Experiment gives SrHfO3 (cubic perovskite, Pm-3m) at ambient pressure a band gap of 6.1 eV. cubic perovskite strontium hafnate (pressurized to 12 GPa) was studied in PBE+U, where its calculated E_g equals 3.86 eV.
Within GGA-PBE, a sheet of ZrSnS4 is found to have a lowest optical phonon frequency at Γ (imaginary shown as negative) of 24.02 1/cm.